First-principles data

Calculations on Zn(C₂H₅)(acac)* → Zn(C₂H₅)* + acac* on Co(0001) (acac: acetylacetonate) with RPBE//rev-vdW-DF2 (remark: the path may not begin at the reactant's pose; no saddle, as the path falls straight to the products; the top lies below the separated reactants or products) yield an energy of the proposed path's top relative to the gas-phase reactant of 0.67 eV.